{"formula": "short-circuited W(110)/ZrO₂(001)/W(110) capacitor with a polar Pca2_1 film", "case": "8 cation planes thick, bcc W strained to fit the film, abrupt single-domain model, polarization counted from cubic fluorite, with 1/2 H added for each outermost cation at its top interface, polarized toward the top interface, at the interface that the polarization points toward", "xc": "r²SCAN+rVV10", "remark": "not checked against measurements", "areal number density of film Zr to electrode W contacts [per nm²]": 27.5, "minimum Zr(film)–W(electrode) interatomic distance d_min [Å]": 2.85, "average length of interfacial contacts between Zr atoms of the film and W atoms of the electrode [Å]": 3.27}